Task: estimate the r2SCAN+rVV10 result for CsNaH2 (P4/nmm).
Answer: V/N 22 Å³/atom

Task: estimate the DFT-PBEsol result for GaGeRh (F-43m, no. 216) (wavelength: 800, thickness: 10).
Answer: smallest eigenvalue of the plasma frequency tensor 7.11 eV, 800 nm reflectivity 71 %, −Re(ε)/Im(ε) at a wavelength of 800 nm 0.95, perceptual lightness L* 75, a* (CIE 1976 L*a*b*) 0.00 and color coordinate b* -5

Task: estimate the DFT (r2SCAN) result for AlKS2 (R-3m, no. 166).
Answer: theoretical smallest direct gap 3.70 eV

Q: What does r2SCAN, from the optical spectrum give for FePTa (Pnma, no. 62)?
A: The plasma frequency of the conduction electrons is 1.88 eV.